Within r2SCAN, Au5InSb (space group P4/mmm) is found to have a bulk modulus of 107 GPa.
Within r2SCAN, Rb3Sc2CrS6 (space group C2/m) is found to have a mean spins with what they induce (Cr) of 3 μB.
Within r2SCAN, shandite-type Co3InSnS2 is found to have a bulk modulus of 114 GPa.
FeSi64 (space group P-43m) was studied in r2SCAN, where its electrons per atom (filled shells, Fe 3d) equals 7.1, its band centre from the valence band top (filled shells, Fe 3d) equals -1.67 eV, its electrons per atom (filled shells, Si 3p) equals 2.8 and its band centre from the valence band top (filled shells, Si 3p) equals -3.90 eV.
MnSAt (space group Pmmn) was studied in r²SCAN+rVV10, where its formation energy equals -0.7 eV/atom.
La3Co2Zn4 (space group C2/m) was studied in r2SCAN, where its volume equals 22 Å³/atom.
Within r2SCAN, Hf2GeAs (space group P4/mmm) is found to have a states at the Fermi level per eV per atom of its element (Hf 5d) of 0.53, a states at the Fermi level per eV per atom of its element (Ge 4s) of 0.007, a states at the Fermi level per eV per atom of its element (Ge 4p) of 0.16, a states at the Fermi level per eV per atom of its element (As 4s) of 0.009 and a states at the Fermi level per eV per atom of its element (As 4p) of 0.099.
Within r2SCAN, VCoPd (space group C2/m) is found to have a volume of 13 Å³/atom.